Q: What does r2SCAN give for the point defect Cu_Ta in Ta2C (space group P-3m1, no. 164) (Δμi ≤ 0 and vacancy E_f ≥ 0 as the only bounds on the rich limits, no limits from other compounds) (remark: not checked against measurements)?
A: The solution energy (Ta-rich, Cu from bulk Cu) is 3.47 eV and the solution energy (C-rich, Cu from bulk Cu) is 2.38 eV.

Task: estimate the PBEsol ΔSCF on r2SCAN+rVV10 geometries result for a surface Al atom (bonded to 3 O, and to Cl of the adsorbate; 0.4 Å above the adsorbate-free surface's top heavy atom; one of 3 alike) beside intact adsorbed HfCl4 on Al2O3(0001) (α phase, clean surface) (coverage = 0.73/nm2) (remark: its lab check passed, but had no case like this; at best metastable, as a reacted form is lower).
Answer: core-level Al 2p3/2 binding-energy shift (relative to the substrate's own line) 0.46 eV